Calculated properties

At the PBEsol+DMFT level, La2NiCuSi4 (Amm2) (+2.4% biaxial strain in the (001) plane, other dimensions held) shows a largest screened d-shell local moment in the paramagnetic phase of 0.035 μ_B, a maximum short-time (τ = 0) d-shell moment of 0.988 μ_B and a quasiparticle mass enhancement of 1.051. At the PBEsol+DMFT level, GaMn2Ti (P4/mmm) shows a largest screened d-shell local moment in the paramagnetic phase of 1.364 μ_B, a maximum short-time (τ = 0) d-shell moment of 2.320 μ_B and a quasiparticle mass enhancement of 2.878. At the PBEsol+DMFT level, Ti2Mo5 (I4/mmm) shows a largest screened d-shell local moment in the paramagnetic phase of 0.113 μ_B, a maximum short-time (τ = 0) d-shell moment of 1.766 μ_B and a quasiparticle mass enhancement of 1.114. At the PBEsol+DMFT level, AuCa2O6Ru (R3) shows a largest screened d-shell local moment in the paramagnetic phase of 0.877 μ_B, a maximum short-time (τ = 0) d-shell moment of 1.818 μ_B and a quasiparticle mass enhancement of 1.840.